Relaxed structures from a DFT study of these cases, among others:
- the reaction 1/2 Cl2(g) → Cl(surface) on initially bare TiN(100), after adsorbing 1.4 Cl per nm²
- the reaction Cl(g) → Cl(surface) on initially bare TiN(100), after adsorbing 1.4 Cl per nm²
- the reaction HCl(g) → Cl(surface) + 1/2 H2(g) on initially bare TiN(100), after adsorbing 1.4 Cl per nm²
- the removal of one surface atom as TiCl(g) on initially bare TiN(100), after adsorbing 1.4 Cl per nm²
- the removal of one surface atom as Ti(g) on bare TiN(100)
- the reaction 1/2 Cl2(g) → Cl(surface) on initially bare TiN(100), after adsorbing 2.8 Cl per nm²
- the reaction Cl(g) → Cl(surface) on initially bare TiN(100), after adsorbing 2.8 Cl per nm²
- the reaction HCl(g) → Cl(surface) + 1/2 H2(g) on initially bare TiN(100), after adsorbing 2.8 Cl per nm²

They can include metastable forms and reference structures, such as a clean host or a free molecule. Learned potentials proposed many of the starting structures, and made any amorphous part.

The surface at one coverage (ClN32Ti32), relaxed in r2SCAN+rVV10 with the first 32 atoms held:
65
Lattice="8.4487 0 0 0 8.4487 0 0 0 26" pbc="T T F"
N 0 0 2
Ti 2.112 0 2
N 4.224 0 2
Ti 6.337 0 2
Ti 0 2.112 2
N 2.112 2.112 2
Ti 4.224 2.112 2
N 6.337 2.112 2
N 0 4.224 2
Ti 2.112 4.224 2
N 4.224 4.224 2
Ti 6.337 4.224 2
Ti 0 6.337 2
N 2.112 6.337 2
Ti 4.224 6.337 2
N 6.337 6.337 2
Ti 0 0 4.112
N 2.112 0 4.112
Ti 4.224 0 4.112
N 6.337 0 4.112
N 0 2.112 4.112
Ti 2.112 2.112 4.112
N 4.224 2.112 4.112
Ti 6.337 2.112 4.112
Ti 0 4.224 4.112
N 2.112 4.224 4.112
Ti 4.224 4.224 4.112
N 6.337 4.224 4.112
N 0 6.337 4.112
Ti 2.112 6.337 4.112
N 4.224 6.337 4.112
Ti 6.337 6.337 4.112
N 0 0 6.242
Ti 2.113 0 6.219
N 4.224 0 6.239
Ti 6.336 0 6.219
Ti 0 2.143 6.213
N 2.112 2.113 6.241
Ti 4.224 2.112 6.219
N 6.337 2.113 6.241
Ti 2.082 4.225 6.213
N 4.224 4.225 6.242
Ti 6.367 4.225 6.213
Ti 0 6.306 6.213
N 2.112 6.337 6.241
Ti 4.224 6.337 6.219
N 6.337 6.337 6.241
N 0 4.225 6.268
Ti 0 0 8.224
Ti 4.224 0 8.234
Ti 2.11 2.115 8.234
Ti 6.339 2.115 8.234
Ti 4.224 4.224 8.224
Ti 2.11 6.334 8.234
Ti 6.339 6.334 8.234
N 0 2.097 8.332
N 2.128 4.225 8.332
N 6.321 4.225 8.332
N 0 6.353 8.332
N 2.11 0 8.378
N 6.339 0 8.378
N 4.224 2.115 8.378
N 4.224 6.335 8.378
Ti 0 4.225 8.464
Cl 8.447 4.225 10.799

The surface at one coverage (Cl2N32Ti32), relaxed in r2SCAN+rVV10 with the first 32 atoms held:
66
Lattice="8.4487 0 0 0 8.4487 0 0 0 26" pbc="T T F"
N 0 0 2
Ti 2.112 0 2
N 4.224 0 2
Ti 6.337 0 2
Ti 0 2.112 2
N 2.112 2.112 2
Ti 4.224 2.112 2
N 6.337 2.112 2
N 0 4.224 2
Ti 2.112 4.224 2
N 4.224 4.224 2
Ti 6.337 4.224 2
Ti 0 6.337 2
N 2.112 6.337 2
Ti 4.224 6.337 2
N 6.337 6.337 2
Ti 0 0 4.112
N 2.112 0 4.112
Ti 4.224 0 4.112
N 6.337 0 4.112
N 0 2.112 4.112
Ti 2.112 2.112 4.112
N 4.224 2.112 4.112
Ti 6.337 2.112 4.112
Ti 0 4.224 4.112
N 2.112 4.224 4.112
Ti 4.224 4.224 4.112
N 6.337 4.224 4.112
N 0 6.337 4.112
Ti 2.112 6.337 4.112
N 4.224 6.337 4.112
Ti 6.337 6.337 4.112
Ti 2.081 0 6.215
N 4.224 0 6.247
Ti 6.368 0 6.215
Ti 0 2.081 6.215
N 2.112 2.112 6.243
Ti 4.224 2.143 6.215
N 6.337 2.112 6.243
N 0 4.224 6.247
Ti 2.143 4.224 6.215
Ti 6.305 4.224 6.215
N 2.112 6.337 6.243
Ti 4.224 6.305 6.215
N 6.337 6.336 6.243
Ti 0 6.368 6.215
N 0 0 6.269
N 4.224 4.224 6.269
Ti 4.225 0.001 8.217
Ti 2.112 2.111 8.239
Ti 6.337 2.113 8.239
Ti 0.001 4.225 8.217
Ti 2.113 6.337 8.239
Ti 6.336 6.336 8.239
N 2.129 0 8.33
N 6.319 0 8.33
N 0 2.13 8.33
N 4.224 2.095 8.33
N 2.095 4.224 8.33
N 6.354 4.224 8.33
N 0 6.32 8.33
N 4.224 6.354 8.33
Ti 4.223 4.223 8.488
Ti 8.448 8.448 8.488
Cl 0.001 0.001 10.785
Cl 4.225 4.225 10.785

The surface at one coverage (Cl4N32Ti32), relaxed in r2SCAN+rVV10 with the first 32 atoms held:
68
Lattice="8.4487 0 0 0 8.4487 0 0 0 26" pbc="T T F"
N 0 0 2
Ti 2.112 0 2
N 4.224 0 2
Ti 6.337 0 2
Ti 0 2.112 2
N 2.112 2.112 2
Ti 4.224 2.112 2
N 6.337 2.112 2
N 0 4.224 2
Ti 2.112 4.224 2
N 4.224 4.224 2
Ti 6.337 4.224 2
Ti 0 6.337 2
N 2.112 6.337 2
Ti 4.224 6.337 2
N 6.337 6.337 2
Ti 0 0 4.112
N 2.112 0 4.112
Ti 4.224 0 4.112
N 6.337 0 4.112
N 0 2.112 4.112
Ti 2.112 2.112 4.112
N 4.224 2.112 4.112
Ti 6.337 2.112 4.112
Ti 0 4.224 4.112
N 2.112 4.224 4.112
Ti 4.224 4.224 4.112
N 6.337 4.224 4.112
N 0 6.337 4.112
Ti 2.112 6.337 4.112
N 4.224 6.337 4.112
Ti 6.337 6.337 4.112
Ti 2.112 0 6.219
Ti 6.336 0 6.219
Ti 0 2.112 6.219
N 2.112 2.112 6.243
Ti 4.224 2.112 6.219
N 6.337 2.112 6.243
Ti 2.112 4.224 6.219
Ti 6.336 4.224 6.219
Ti 0 6.336 6.219
N 2.112 6.337 6.243
Ti 4.224 6.336 6.219
N 6.337 6.337 6.243
N 0 0 6.258
N 4.224 0 6.258
N 0 4.224 6.258
N 4.224 4.224 6.258
Ti 2.113 2.113 8.234
Ti 6.336 2.112 8.234
Ti 2.111 6.336 8.234
Ti 6.337 6.337 8.234
N 2.112 0 8.297
N 6.337 0 8.297
N 0 2.112 8.297
N 4.224 2.112 8.297
N 2.112 4.224 8.297
N 6.337 4.224 8.297
N 0 6.337 8.297
N 4.224 6.337 8.297
Ti 0.001 0 8.533
Ti 4.225 4.224 8.534
Ti 8.448 4.223 8.533
Ti 4.223 8.447 8.533
Cl 0.001 0.001 10.768
Cl 4.225 0.001 10.769
Cl 0.001 4.225 10.769
Cl 4.226 4.226 10.769

The surface at one coverage (Cl6N32Ti32), relaxed in r2SCAN+rVV10 with the first 32 atoms held:
70
Lattice="8.4487 0 0 0 8.4487 0 0 0 26" pbc="T T F"
N 0 0 2
Ti 2.112 0 2
N 4.224 0 2
Ti 6.337 0 2
Ti 0 2.112 2
N 2.112 2.112 2
Ti 4.224 2.112 2
N 6.337 2.112 2
N 0 4.224 2
Ti 2.112 4.224 2
N 4.224 4.224 2
Ti 6.337 4.224 2
Ti 0 6.337 2
N 2.112 6.337 2
Ti 4.224 6.337 2
N 6.337 6.337 2
Ti 0 0 4.112
N 2.112 0 4.112
Ti 4.224 0 4.112
N 6.337 0 4.112
N 0 2.112 4.112
Ti 2.112 2.112 4.112
N 4.224 2.112 4.112
Ti 6.337 2.112 4.112
Ti 0 4.224 4.112
N 2.112 4.224 4.112
Ti 4.224 4.224 4.112
N 6.337 4.224 4.112
N 0 6.337 4.112
Ti 2.112 6.337 4.112
N 4.224 6.337 4.112
Ti 6.337 6.337 4.112
N 0 0 6.248
Ti 2.112 0 6.197
N 4.224 0 6.248
Ti 6.337 0 6.197
Ti 0 2.165 6.218
Ti 4.224 2.165 6.218
Ti 2.112 4.224 6.248
Ti 6.337 4.224 6.248
Ti 0 6.284 6.219
Ti 4.224 6.284 6.219
N 2.112 2.112 6.258
N 6.337 2.112 6.258
N 0 4.224 6.266
N 4.224 4.224 6.266
N 2.112 6.337 6.258
N 6.337 6.337 6.258
Ti 0 0 8.223
N 2.112 0 8.223
Ti 4.224 0 8.223
N 6.337 0 8.223
N 0 2.105 8.283
N 4.224 2.105 8.283
N 2.112 4.224 8.296
N 6.337 4.224 8.296
N 0 6.344 8.283
N 4.224 6.344 8.283
Ti 2.112 2.062 8.533
Ti 6.337 2.062 8.533
Ti 0 4.224 8.545
Ti 4.224 4.224 8.545
Ti 2.112 6.387 8.533
Ti 6.337 6.387 8.533
Cl 2.112 1.688 10.719
Cl 6.337 1.688 10.719
Cl 0 4.225 10.738
Cl 4.224 4.225 10.738
Cl 2.112 6.762 10.72
Cl 6.337 6.762 10.72

The surface at one coverage (Cl8N32Ti32), relaxed in r2SCAN+rVV10 with the first 32 atoms held:
72
Lattice="8.4487 0 0 0 8.4487 0 0 0 26" pbc="T T F"
N 0 0 2
Ti 2.112 0 2
N 4.224 0 2
Ti 6.337 0 2
Ti 0 2.112 2
N 2.112 2.112 2
Ti 4.224 2.112 2
N 6.337 2.112 2
N 0 4.224 2
Ti 2.112 4.224 2
N 4.224 4.224 2
Ti 6.337 4.224 2
Ti 0 6.337 2
N 2.112 6.337 2
Ti 4.224 6.337 2
N 6.337 6.337 2
Ti 0 0 4.112
N 2.112 0 4.112
Ti 4.224 0 4.112
N 6.337 0 4.112
N 0 2.112 4.112
Ti 2.112 2.112 4.112
N 4.224 2.112 4.112
Ti 6.337 2.112 4.112
Ti 0 4.224 4.112
N 2.112 4.224 4.112
Ti 4.224 4.224 4.112
N 6.337 4.224 4.112
N 0 6.337 4.112
Ti 2.112 6.337 4.112
N 4.224 6.337 4.112
Ti 6.337 6.337 4.112
N 8.445 4.224 6.15
N 0.004 0 6.229
N 4.219 4.224 6.216
N 4.223 0 6.274
Ti 6.336 0 6.259
N 2.108 2.11 6.268
Ti 4.239 2.133 6.256
N 6.338 2.116 6.254
Ti 8.433 2.162 6.258
Ti 2.083 4.224 6.288
Ti 6.359 4.224 6.266
N 2.108 6.338 6.268
Ti 4.239 6.316 6.257
N 6.338 6.333 6.254
Ti 8.433 6.287 6.257
Ti 2.116 0 6.36
N 0.003 2.013 8.203
N 2.22 4.224 8.247
N 6.209 4.224 8.211
N 0.003 6.435 8.203
N 6.341 0 8.297
N 4.249 2.126 8.289
N 4.249 6.322 8.289
Ti 4.299 0.001 8.391
Ti 8.395 0 8.365
Ti 2.019 2.202 8.373
Ti 2.019 6.247 8.373
N 2.109 0 8.521
Ti 6.444 2.252 8.53
Ti 6.443 6.197 8.529
Ti 4.21 4.225 8.579
Cl 1.826 2.348 10.745
Cl 6.7 2.536 10.694
Cl 6.699 5.913 10.694
Cl 1.826 6.101 10.745
Ti 2.068 0 10.769
Cl 4.428 0 10.785
Cl 8.213 0 10.755
Cl 4.176 4.224 10.775
Cl 2.113 0 12.997

The surface at one coverage (Cl12N32Ti32), relaxed in r2SCAN+rVV10 with the first 32 atoms held:
76
Lattice="8.4487 0 0 0 8.4487 0 0 0 26" pbc="T T F"
N 0 0 2
Ti 2.112 0 2
N 4.224 0 2
Ti 6.337 0 2
Ti 0 2.112 2
N 2.112 2.112 2
Ti 4.224 2.112 2
N 6.337 2.112 2
N 0 4.224 2
Ti 2.112 4.224 2
N 4.224 4.224 2
Ti 6.337 4.224 2
Ti 0 6.337 2
N 2.112 6.337 2
Ti 4.224 6.337 2
N 6.337 6.337 2
Ti 0 0 4.112
N 2.112 0 4.112
Ti 4.224 0 4.112
N 6.337 0 4.112
N 0 2.112 4.112
Ti 2.112 2.112 4.112
N 4.224 2.112 4.112
Ti 6.337 2.112 4.112
Ti 0 4.224 4.112
N 2.112 4.224 4.112
Ti 4.224 4.224 4.112
N 6.337 4.224 4.112
N 0 6.337 4.112
Ti 2.112 6.337 4.112
N 4.224 6.337 4.112
Ti 6.337 6.337 4.112
N 4.237 0.01 6.246
N 2.118 2.123 6.237
N 6.338 2.114 6.166
N 4.227 4.226 6.161
N 8.43 4.215 6.25
N 0.002 0.001 6.265
Ti 2.108 0.002 6.279
Ti 6.352 0.021 6.318
Ti 8.414 2.109 6.314
Ti 2.134 4.228 6.281
N 2.114 6.335 6.271
Ti 4.231 6.306 6.29
N 6.327 6.323 6.251
Ti 8.44 6.334 6.296
Ti 4.263 2.149 6.359
Ti 6.304 4.194 6.405
N 4.081 1.976 8.188
N 0.152 2.105 8.245
N 1.952 4.236 8.231
N 6.479 4.385 8.239
N 4.219 6.491 8.243
N 6.361 8.276 8.237
N 0.044 6.356 8.305
N 2.106 8.426 8.304
Ti 4.308 0.098 8.442
Ti 2.185 2.245 8.441
Ti 8.362 4.122 8.497
Ti 2.157 6.26 8.46
Ti 6.176 6.279 8.511
Ti 8.425 0.035 8.552
Cl 4.764 0.554 10.715
Cl 2.426 2.455 10.748
Cl 2.362 6.03 10.73
Cl 8.352 0.123 10.754
Cl 8.117 3.93 10.837
Cl 5.881 6.096 10.909
Ti 1.558 4.03 12.477
Ti 5.235 7.703 12.722
Cl 3.621 4.09 13.206
Cl 3.214 7.982 13.45
Cl 6.289 0.981 13.506
Cl 0.67 5.736 13.508
Cl 0.79 2.394 13.683
Cl 5.956 6.198 14.131
